First-principles data

orthorhombic ordered FeAs0.5Sb0.5 (space group Amm2, orthorhombic) was studied in PBE, where its magnetization M equals 0.52 μB/atom.